Lu2MnS4 thiospinel by r2SCAN -> net magnetic moment μ 0.00 μB per atom
C6H11BrO2 (space group #14) by r2SCAN+rVV10 -> hole effective mass along [010] 3.4 m₀, effective hole mass along the ab-plane normal 14 m₀
BaBrCl2In (space group #11) by r2SCAN+rVV10 -> n-type DOS effective mass 2.7 m₀, effective density of states for electrons at T = 300 K 1.1e+20 cm^-3, energy separation to the next conduction band 0.07 eV, mh 2.9 m₀, mdh* 6.8 m₀, VB effective density of states at 300 K 4.4e+20 cm^-3
CaCuP4O12 (space group C2/c) by r2SCAN -> formation enthalpy -2.34 eV per atom